Within DFT-PBE, Hf3SnO8 in P-4m2 (at 6 GPa) is found to have an electron effective mass of 0.45 m₀.

Within DFT-r2SCAN, WMo3Te8 in Pmm2 (remark: doubtful) is found to have an electron effective mass of 0.53 m₀.

defect chalcopyrite HgGa2Se4 was studied in DFT-PBE, where its electron effective mass equals 0.11 m₀.

A sheet of Sn2SSe3 was studied in DFT-r2SCAN (remark: doubtful), where its electron effective mass equals 0.34 m₀.

Ge3Si3N8 in P-6, No. 174 (biaxially strained by -1.5% in the (0001) plane) was studied in DFT-PBEsol, where its electron effective mass equals 0.38 m₀.

Within DFT-PBEsol, CaLa2S4 in I-42d, No. 122 is found to have an electron effective mass of 0.54 m₀.

Within revPBE, LaScO3 in P3m1, No. 156 (4 GPa) is found to have an electron effective mass of 1.03 m₀.

GeSi2O6 in C2, No. 5 (uniaxial [100] strain of +0.8%) was studied in DFT-PBEsol, where its electron effective mass equals 0.52 m₀.

In2SeS in P-6m2, No. 187 (uniaxial [11-20] strain of -1.5%, laterally clamped) was studied in PBE+D3(BJ) (remark: doubtful: the differences between the cells may be largely numerical noise or rounding), where its electron effective mass equals 0.11 m₀.

Within DFT (LDA), Na2AgBi3S6 in C2/m, No. 12 ((001) biaxial strain, ε_∥ = +1%, ε_⊥ = 0) is found to have an electron effective mass of 0.21 m₀.

SnSi2O6 in C222, No. 21 was studied in DFT-PBE, where its electron effective mass equals 0.61 m₀.

Within AM05, Cs2YAgF6 in Fm-3m, No. 225 is found to have an electron effective mass of 0.56 m₀.

YNbO4 in P21, No. 4 was studied in DFT-PBEsol, where its electron effective mass equals 1.50 m₀.

CdZn3S4 in P3m1, No. 156 ((0001) biaxial strain, ε_∥ = +2%, ε_⊥ = 0) was studied in TPSS, where its electron effective mass equals 0.17 m₀.

Within GFN1-xTB (tight binding), W2Mo2S3Se5 in Cm, No. 8 ((100) biaxial strain, ε_∥ = +2%, ε_⊥ = 0) is found to have an electron effective mass of 0.72 m₀.

Zn3SeTe2 in C222, No. 21 was studied in DFT-r2SCAN, where its electron effective mass equals 0.09 m₀.

W4S5Se3 in Pm, No. 6 (biaxially strained by +0.5% in the (001) plane) was studied in GFN1-xTB (tight binding), where its electron effective mass equals 0.57 m₀.

YSc2InN4 in R-3m, No. 166 (uniaxial [0001] strain of -1.2%) was studied in optB88-vdW, where its electron effective mass equals 0.40 m₀.

ScBi2FeO6 in R3, No. 146 was studied in DFT-PBEsol (remark: doubtful), where its electron effective mass equals 3.40 m₀.

Within PBE+D3(BJ), ZrF4 in Ccce, No. 68 (6 GPa) (remark: doubtful) is found to have an electron effective mass of 3.58 m₀.

BeY2As2Te in P-6m2 was studied in PW91, where its electron effective mass equals 0.58 m₀.

Hf3ZrS7Se in Cm, No. 8 (uniaxial [010] strain of +2.4%, laterally clamped) was studied in PBE+D3(BJ), where its electron effective mass equals 0.54 m₀.

HgZnSiTe4 in I-4 was studied in MS2, where its electron effective mass equals 0.15 m₀.

ScZnInO4 in R3m, No. 160 was studied in DFT-PBEsol, where its electron effective mass equals 0.31 m₀.